Computed values

Calculations on NaPa2TaO8 in I-42m, tetragonal with r2SCAN+rVV10 (remark: without LO-TO splitting) yield an ω_max(Γ) of 768 cm^-1.
With r2SCAN, we obtain for NaZnP in P63/mmc, hexagonal an electron band mass of 0.33 m₀.
Calculations on KTl(SeH)2 in I4/m, tetragonal with r2SCAN yield a calculated band-gap energy of 2.1 eV.
Calculations on NaBaSb in P-62m, hexagonal with HSE06 yield a calculated minimum direct energy gap of 1.35 eV.
Calculations on NaHSe in P21/m with r2SCAN yield a pressure coefficient of the mean refractive index of 25.73 10⁻³ per GPa, a highest photoelastic stress coefficient of 86.65 per TPa, a max. AOFM for longitudinal acoustic waves of 30.3 10⁻¹⁵ s³/kg and a maximum Brillouin figure of merit n⁷p²/(ρv) of 544.4 10⁻⁹ m² s/kg.
With GW (G0W0@r2SCAN), we obtain for BaPtH4 in C2/c, monoclinic (start: r²SCAN) a calculated band-gap energy of 4.4 eV.
With r2SCAN+rVV10, we obtain for NaInBi2 in P4/mmm, tetragonal a D_calc of 8.16 g cm⁻³, a cohesion energy of 2.39 eV per atom and a total density of states (TDOS) at E_F of 0.41 per eV per atom.
With r2SCAN+rVV10, we obtain for PdGeS3 in Pmma, orthorhombic a D_calc of 4.28 g cm⁻³, a formation energy with respect to competing phases of 10 meV atom⁻¹ and a cohesion energy of 3.97 eV per atom. In experiments on PdGeS3 (monoclinic), the density is 4.298 g/cm³ (X-ray density).
Calculations on NaNbN2 in Fd-3m, cubic with r2SCAN+rVV10 yield a D_calc of 5.25 g cm⁻³ and a cohesion energy of 5.36 eV per atom.
Calculations on Na3Ag3P2 in R-3m, rhombohedral with r2SCAN+rVV10 yield an electron density-of-states effective mass of 0.33 m₀, a m*_e along the lightest axis of 0.14 m₀, an effective electron mass m_n* in the direction of largest mass of 1.35 m₀, an interband spacing to the next-higher band at the electron band edge of 1.07 eV, a hole density-of-states effective mass of 1.20 m₀ and a m_h* along the lightest direction of 0.41 m₀.
With r2SCAN, we obtain for Yb2Tl in P63/mmc, hexagonal (remark: the magnetic order is undecided) a magnetization M of 0.1 μB per atom.
With r2SCAN, we obtain for BaIn8 in P4/mmm, tetragonal an average volume per atom of 29 Å³/atom.
Calculations on Li2NiSb in F-43m, cubic with r2SCAN yield a formation energy from the elements of -0.5 eV per atom.
With r2SCAN, we obtain for BaPd4Ge12 in Im-3, cubic a formation energy from the elements of -0.2 eV per atom.
Calculations on Ba7HgTe6 in C2/m, monoclinic with PBE yield a magnetization M of 0.1 μB per atom.
With r2SCAN, we obtain for Rb3Lu2(AsO4)3 in Ia-3d, cubic a D_calc of 5.65 g cm⁻³ and a cohesion energy of 4.92 eV per atom.